Task: estimate the RPBE result for TiAl (space group P4/mmm) (L10 structure, in biaxial tension in (110), equal strains in the plane, free along its normal) (remark: not checked against measurements; in r2SCAN an instability sets in before the peak).
Answer: first-peak true stress of the perfect crystal in biaxial tension 19.9 GPa and biaxial engineering strain at peak stress 22 %

Task: estimate the r2SCAN ΔSCF result for an O atom (of a hydroxyl; neighbours Ga at 1.91 Å (which has 5 O), Zn at 1.94 Å (4 O); H at 0.975 Å; 0.97 Å from the defect) at interstitial H (charge +1; as a hydroxyl; nearest metals Zn at 2.3 Å, Ga at 2.4 Å, Ga at 2.9 Å, Zn at 3.0 Å and Ga at 3.1 Å) in amorphous gallium zinc oxide with an atomic Ga:Zn ratio of 2:1 (remark: a learned potential made the glass; includes a lasting rearrangement of the glass; without the cell's charged background, about 0.2 eV higher per unit of positive charge).
Answer: O 1s BE shift vs. mean O BE of the defect-free film 1.20 eV

Task: estimate the HSE06 on r2SCAN geometries result for an O atom (bonded to 1 In and 2 Zn; 3.01 Å from the defect) at interstitial H (charge -1; as H on metal; nearest metals Zn at 1.6 Å, Ga at 1.7 Å, Ga at 3.5 Å, In at 3.5 Å and In at 3.6 Å) in In-Ga-Zn oxide (amorphous, 1:1:2 metal atomic ratio) (remark: such values missed their lab check; a learned potential made the glass; usually not the lowest form at this charge).
Answer: C_Q (e²qQ/h) of ¹⁷O 4.49 MHz

Task: estimate the DD-PBE0 on r2SCAN geometries result for Ti_i in amorphous HfAl2O5 (charge +4, mean over cells) (remark: not checked against measurements; a learned potential made the glass; a lower path may be missing).
Answer: migration barrier over 10 Å from the lowest-energy site 5.08 eV

Task: estimate the HSE06 on r2SCAN+rVV10 geometries result for polar orthorhombic (Pca21) HfO2 with Sc on 6.25% of the cation sites and compensating vacancies on 1.56% of the O sites ((111) film at +3% biaxial strain, one quasi-random Hf30Sc2O63 cell, uniform polarization reversal through the tetragonal structure) (remark: not checked against measurements; the tetragonal structure is distorted).
Answer: ferroelectric switching barrier 34.8 meV per formula unit

Q: What does r2SCAN+rVV10 give for the reaction Si-Si + NH3 → Si-NH2 + H-Si of one molecule with one Si-Si bond in amorphous Si40O70 (SiOₓ, x = 1.75) (at one 2.37 Å bond picked for a low transition state, with the attacked Si bonded to 3 O and 1 Si, and the leaving Si to 3 O and 1 Si at angles of 107°, 110° and 112° to the bond, at the transition state) (remark: the glass is a bond-switching model)?
A: The attacked-Si Bader charge is 3.21 e, the q_Bader(leaving Si) is 1.95 e, the net atomic charge of the molecule's N from Bader analysis is -1.50 e and the Bader effective charge of the H atom that undergoes transfer is 0.41 e.

Q: What does RPBE ΔSCF on r2SCAN+rVV10 geometries give for a surface Ni atom (bonded to 4 Si, and to N and Ta of the adsorbate; 0.4 Å above the adsorbate-free surface's top heavy atom) beside reacted Ta(NMe2)5 (split into C8H24N4Ta (on Ni and Si) and C2H6N (on Ni and Si)) on clean NiSi(010) surface (indexed in Pnma with b as the shortest axis) (coverage 0.44 per nm²) (remark: its lab check passed, but had no case like this; the thin slab distorts; the surface is metastable, as it has a lower form; its calibration, in a metal, may not carry over; other products may be lower)?
A: The binding energy of the Ni 2p3/2 photoemission line (zero at the Fermi level, calibrated using one measured line) is 853.13 eV.

Q: What does r2SCAN+rVV10 give for zinc blende Al0.75Sc0.25N co-doped with 4.17% Zn and 4.17% Zr on the cation sites (stress-free, one quasi-random Al32Sc12Zr2Zn2N48 cell)?
A: The effective coordination number of Al is 4.0, the mean bond length of aluminum atoms is 1.909 Å, the effective coordination number of Sc is 4.0, the mean bond length of scandium atoms is 2.067 Å, the effective coordination number of Zn is 4.0 and the mean bond length of zinc atoms is 2.030 Å.

Task: estimate the rev-vdW-DF2 result for atomic H adsorbed on Si-terminated tetragonal WSi2(112) precovered with 4.8 CH3 per nm² (1.24 nm² cell).
Answer: net adsorbate charge (Bader partitioning of the electron density) -0.32 e, work function change upon adsorption, ΔΦ -0.03 eV and top harmonic vibrational frequency of the adsorbed species 1874 cm⁻¹

Q: What does r2SCAN ΔSCF on r2SCAN+rVV10 geometries give for a C atom (in a molecule with no bond to the surface; bonded to 3 H and N; one of 4 alike) of intact adsorbed Zr(NEtMe)4 on β-Si3N4(0001) with 6.0 NH2 and 6.0 NH per nm² (coverage 0.67 per nm²) (remark: not checked against measurements)?
A: The core-electron binding-energy shift, C 1s, relative to C bonded to 3 H and N in Zr(NEtMe)4 gas, averaged over 4 such sites is -1.11 eV, the initial-state part of the C 1s shift (relative to C bonded to 3 H and N in gaseous Zr(NEtMe)4, a mean over 4 such atoms) is -0.25 eV and the final-state (screening) part of the C 1s shift (relative to C bonded to 3 H and N in gaseous Zr(NEtMe)4, a mean over 4 such atoms) is -0.86 eV.

Task: estimate the binary-encounter-Bethe (BEB) theory on Hartree-Fock orbitals with an ωB97M-V threshold result for gaseous Zn(NEtMe) (name: (ethylmethylamido)zinc) (remark: this method missed its lab check).
Answer: peak electron-impact total ionization cross section (TICS) 13.9 Å²

Task: estimate the PW6B95-D3(BJ)//ωB97X-D3(BJ) result for the gas-phase ligand exchange Rh(Me-amd)(CO)2 + SiH2Cl2 → RhCl(CO)2 + SiH2ClN(C(CH3)(NCH3))(CH3) (Me-amd: N,N'-dimethylacetamidinate) (remark: not checked against measurements).
Answer: ΔH_rxn at 298 K 52.4 kJ/mol